| Formula | Case | Functional | H-N Mayer BO (bond formed, product 2) |
|---|---|---|---|
| gas-phase reaction Si(CH3)3(N(CH3)2) + HOSiH2OSiH2OH → Si(CH3)3(OSiH2OSiH2OH) + HN(CH3)2 | second reactant: a molecular model of a pair of neighbouring silanols; surface modeled: silica | ωB97X-D3(BJ) | 0.98 |